* BaSe2S [P-421m]: r2SCAN+rVV10 net moment 0.0 μB/atom
* GeSi$_{2}$O$_{6}$ [C2/c]: r²SCAN volume 14 Å³/atom
* Ti5ZnGa3 [P63/mcm]: r²SCAN density 6.01 g/cm³, energy above competing phases 15 meV/atom, cohesive energy 4.17 eV/atom, states at Fermi level 0.66 per eV per atom
* Sr3NiNb2O9 [P-3m1]: r²SCAN volume 13 Å³/atom